According to PBEsol + Landauer transport, the C11b WSi2(110) / 7 atomic planes of N-terminated rock-salt TaN(111) / C11b WSi2(110) junction (listed from the bottom up, matched at 3:7:3 surface cells, strained by up to 3.4%, each crystal's close-packed rows turned from the last one's by 19° then 19°) (remark: the same calculation in r2SCAN missed its lab check on sharp joins of pure metals; an idealized interface; a layer is distorted or partly rebuilt; sensitive to the cell, as the crystal has few channels) has an area-normalized resistance of 35.9 fΩ m² and a G/A (Landauer) of 0.02328 ×10¹⁵ S/m². At the PBEsol + spin-orbit coupling + Landauer transport level, the [11̄00]-tilt symmetric grain boundary on (112̄6) in hcp-Hf (remark: the same calculation in r2SCAN missed its lab check; a lower structure may exist) shows an area-normalized resistance of 1.63 fΩ m², an average electron reflection coefficient of 48.4 % and a G/A (Landauer) of 0.2964 ×10¹⁵ S/m². According to PBEsol + Landauer transport, the (303̄4) twin boundary of TaN with the WC structure (remark: the same calculation in r2SCAN missed its lab check on pure metals' clean boundaries; a lower structure may exist; sensitive to the cell, as the crystal has few channels) has an area-normalized resistance of 106 fΩ m², an average electron reflection coefficient of 80.3 % and a G/A (Landauer) of 0.007593 ×10¹⁵ S/m². According to r2SCAN + Landauer transport, the Σ7 (0001) twist grain boundary in hcp Ti (remark: this method missed its lab check; may not be converged) has an area-normalized resistance of 1.92 fΩ m², an average electron reflection coefficient of 56.8 % and a G/A (Landauer) of 0.2955 ×10¹⁵ S/m².